{"formula": "Cs2HgSnTe4", "sg": "I-42m, tetragonal", "xc": "r2SCAN+D3(BJ)", "volume [Å³/atom]": 39.2}
{"formula": "PdNiGe2", "sg": "P21/m, monoclinic", "case": "(010) surface plane, 3.5 Å thin film", "xc": "HSE", "calculated band gap [eV]": 0.00}
{"formula": "KMnCl3", "sg": "P4/mbm", "xc": "HSE03", "remark": "not the ground state", "net moment [μB/atom]": 1.00}
{"formula": "W5Mo", "sg": "P4/mmm", "case": "(110) surface, 6.7 Å film", "xc": "HSE", "work function [eV]": 4.87}
{"formula": "Y3CuAl3Ge2", "sg": "P31m, trigonal", "case": "neutral Vac_Y, 27-atom cell, μ_i = μ_i(pure element)", "xc": "r2SCAN+rVV10+SOC", "defect formation energy [eV]": 3.28}
{"formula": "SrIrBN", "sg": "P4/nmm, tetragonal", "case": "P_N, 1 out of 8", "xc": "r²SCAN", "substitution energy [eV]": 1.91}
{"formula": "ZnPbF6", "sg": "R-3, rhombohedral", "case": "(10-10) surface plane, 7.6 Å thin film", "xc": "r²SCAN", "remark": "doubtful: it includes the strain energy of another functional's geometry", "surface energy [J/m2]": 0.70}
{"formula": "B3PAsSb", "sg": "Cm, monoclinic", "case": "(010) surface plane, 5.1 Å thin film", "xc": "PBEsol+D3(BJ)", "remark": "doubtful: it includes the strain energy of another functional's geometry", "surface energy [J/m2]": 2.02}
{"formula": "PbCdSn2S4", "sg": "Pm", "case": "neutral Sn vacancy (3-fold site), 32-atom cell, from the pure elements", "xc": "BEEF-vdW", "remark": "doubtful: it includes the strain energy of another functional's geometry", "defect formation energy [eV]": 0.81}
{"formula": "Cd2HgTe3", "sg": "C2, monoclinic", "case": "neutral Hg_Te (3-fold site), 24-atom cell, μ_i = μ_i(pure element)", "xc": "GGA-PBEsol", "defect formation energy [eV]": 1.35}
{"formula": "WMoS3Se", "case": "As substituting for S (site 2 of 3) in a sheet, 8.33% As", "xc": "MS1", "remark": "doubtful", "work function [eV]": 5.54}
{"formula": "ScMnFeB2", "sg": "I-4m2, tetragonal", "case": "Cl_B, 25% Cl-doped", "xc": "GGA-PBEsol", "lattice constant a [Å]": 3.484, "lattice constant c [Å]": 9.135, "mean distance from the doped site to its nearest neighbour [Å]": 2.170, "change in volume per atom [%]": 8.686}
{"formula": "In7GaP4As4", "sg": "Pmm2, orthorhombic", "case": "neutral P_As (next to 4 In), 32-atom cell, μ_i = μ_i(pure element)", "xc": "rMS-RPBEl", "remark": "doubtful: it includes the strain energy of another functional's geometry", "defect formation energy [eV]": -0.02}
{"formula": "BaPd2Al5", "sg": "Immm, orthorhombic", "case": "(010) surface plane, 11.0 Å thin film", "xc": "HSEsol", "density of states within about 0.2 eV of the Fermi level [states/eV per atom]": 0.337}
{"formula": "Rb2Mg3GeP4", "sg": "C222, orthorhombic", "case": "S_P, 1 out of 16", "xc": "DD-RSH-CAM", "calculated widest gap near the Fermi level [eV]": 1.145, "calculated gap between filled and empty levels [eV]": 1.145, "net spin moment of the cell [μB]": 1, "largest spin moment on one atom [μB]": 0.199}
{"formula": "Cd2Ge2AsP3", "sg": "C2, monoclinic", "xc": "r²SCAN", "hole mass (harmonic mean over directions) [m_e]": 0.155, "median energy of the optical transitions [eV]": 3.853, "energy of mixing from CdGeP2 and CdGeAs2 in the I-42d structure [meV/atom]": 3.119}
{"formula": "HgTl2SnI4", "sg": "C2/m, monoclinic", "case": "(010) surface plane, 7.0 Å thin film", "xc": "GGA-PBEsol", "surface energy [J/m2]": 0.20}
{"formula": "Mg4In3", "sg": "P63/m", "case": "(0001) surface, 13.2 Å film", "xc": "HISS", "work function [eV]": 3.73}
{"formula": "Sr2AlNbO6", "sg": "Fm-3m", "case": "Ir substituting for Nb, 1 in 4", "xc": "GGA-PBEsol", "substitution energy [eV]": 8.15}
{"formula": "Cu2CdGeS3Se", "sg": "Cm, monoclinic", "xc": "HSE", "volume [Å³/atom]": 20.9}
{"formula": "Ga3Al3Sb2PAs3", "sg": "Cm, monoclinic", "xc": "PET-OMAD-S (machine-learned potential)", "energy of formation [eV/atom]": -0.29}
{"formula": "TiPt2Ga", "sg": "Pmmn, orthorhombic", "case": "neutral Ti_Pt, 32-site supercell", "xc": "r2SCAN+SOC", "density of states within about 0.4 eV of the Fermi level [states/eV per atom]": 0.564}
{"formula": "Ti4VFe5", "sg": "P4/mmm, tetragonal", "xc": "PET-OMat-S (machine-learned potential)", "volume [Å³/atom]": 12.7}
{"formula": "Ga3AlN2As2", "sg": "Pm", "case": "neutral As-on-N antisite (next to 1 Al and 3 Ga), 32-atom cell, from the pure elements", "xc": "GGA-PBEsol", "defect formation energy [eV]": -0.17}
{"formula": "Y6Al2O", "sg": "Fm-3m, cubic", "case": "(111) surface plane, 16.4 Å thin film", "xc": "HISS", "calculated band gap [eV]": 0.00}
{"formula": "YbCr2Si2", "sg": "I4/mmm, tetragonal", "case": "(100) surface plane, 3.7 Å thin film", "xc": "mBEEF", "remark": "doubtful: the result may owe much to the strain of another method's geometry; 4f moments left out", "largest spin moment on one atom [μB]": 0.771}
{"formula": "HfZrRuRh", "sg": "F-43m, cubic", "case": "(110) surface plane, 6.9 Å thin film", "xc": "optB88-vdW", "remark": "doubtful: it includes the strain energy of another functional's geometry", "surface energy [J/m2]": 1.97}
{"formula": "MgTiRh4Zn2", "sg": "P4/mmm", "case": "Cd substituting for Zn (site 1 of 2), 1 in 8", "xc": "r²SCAN", "lattice constant a [Å]": 4.295, "lattice constant c [Å]": 6.092, "mean distance from the doped site to its 8 nearest neighbours [Å]": 2.681, "change in volume per atom [%]": 1.363}
{"formula": "Cr4Fe8Al3Ga", "sg": "P-43m, cubic", "xc": "r²SCAN", "density [g/cm³]": 6.618, "mean distance to the nearest neighbour [Å]": 2.540, "lattice constant a [Å]": 5.868, "mean distance from Al to its 8 nearest neighbours [Å]": 2.541, "mean distance from Ga to its 8 nearest neighbours [Å]": 2.541}
{"formula": "Ba2Mg4InGa3", "sg": "P-4m2", "case": "Zn substituting for Mg (site 2 of 3), 1 in 16", "xc": "r²SCAN", "density of states within about 0.4 eV of the Fermi level [states/eV per atom]": 0.566}
{"formula": "CeIr2Sn2", "sg": "P4/nmm, tetragonal", "case": "(100) surface plane, 6.6 Å thin film", "xc": "GGA-PBEsol", "work function [eV]": 3.81}
{"formula": "Li2TlAsS4", "sg": "I-42m", "case": "(100) surface, 6.6 Å film", "xc": "HSE12+SOC", "ionization energy [eV]": 6.76}